DFT results

Within ωB97M-V//ωB97X-D3(BJ), gaseous C6H4Br (SMILES Brc1[c]cccc1) (remark: not checked against measurements) is found to have an adiabatic electron affinity of 1.83 eV. gaseous Zn(OH)(iPr-amd) (name: (N,N'-diisopropylacetamidinato)(hydroxo)zinc) was studied in PBE0-D3(BJ)//ωB97X-D3(BJ) (remark: not checked against measurements; the ion is at best metastable; a dipole-bound anion wouldn't show in this basis), where its adiabatic electron affinity equals -0.18 eV. Within r2SCAN-D4//ωB97X-D3(BJ), gaseous Sc(NH2)3 (name: triamidoscandium) (remark: not checked against measurements; the ion is at best metastable) is found to have an adiabatic electron affinity of 0.15 eV and an anion vertical detachment energy of 0.42 eV. gaseous InMe(NC4H8) (name: methyl(pyrrolidino)indium) was studied in ωB97M-V//ωB97X-D3(BJ) (remark: not checked against measurements), where its adiabatic electron affinity equals 1.65 eV. Within r2SCAN-D4//ωB97X-D3(BJ), gaseous GaMe2(vinyl) (name: dimethyl(vinyl)gallium) (remark: not checked against measurements; the ion is at best metastable) is found to have an adiabatic electron affinity of 0.14 eV and an anion vertical detachment energy of 0.82 eV. Within B2GP-PLYP-D3(BJ)//ωB97X-D3(BJ), gaseous SiF3Br (name: bromotrifluorosilane) (remark: not checked against measurements) is found to have an adiabatic electron affinity of 0.35 eV and an anion vertical detachment energy of 2.72 eV. Within ωB97M-V//ωB97X-D3(BJ), gaseous GaO2 (name: gallium dioxide) is found to have an adiabatic electron affinity of 4.00 eV. gaseous Hf(OMe)3(SMe) (name: (methanethiolato)trimethoxohafnium) was studied in B2GP-PLYP-D3(BJ)//ωB97X-D3(BJ) (remark: not checked against measurements; the ion is at best metastable; a dipole-bound anion wouldn't show in this basis), where its adiabatic electron affinity equals -0.42 eV. Within ωB97M-V//ωB97X-D3(BJ), gaseous SnPhCl2 (name: dichloro(phenyl)tin) (remark: not checked against measurements) is found to have an adiabatic electron affinity of 3.31 eV. gaseous TeF4 (name: tellurium tetrafluoride) was studied in r2SCAN-D4//ωB97X-D3(BJ) (remark: this method's mean absolute error is over its lab check's limit), where its adiabatic electron affinity equals 2.12 eV. gaseous CrBr (name: chromium monobromide) was studied in CCSD(T)//ωB97X-D3(BJ) (remark: not checked against measurements; a ground state's spin is unsure), where its adiabatic electron affinity equals 1.24 eV and its anion vertical detachment energy equals 1.43 eV. Within ωB97M-V//ωB97X-D3(BJ), gaseous TaCl3Br (name: bromotrichlorotantalum) (remark: not checked against measurements; a ground state's spin is unsure) is found to have an adiabatic electron affinity of 2.01 eV and an anion vertical detachment energy of 2.38 eV.